HfPtS2Se2 (space group Pm), Br substituting for Se (next to 2 Hf and 1 Pt), 1 in 8 | HSE03 (remark: doubtful) | net spin magnetization integrated over the cell: 0.000 μ_B | largest single-site spin moment (m_max): 0.000 μ_B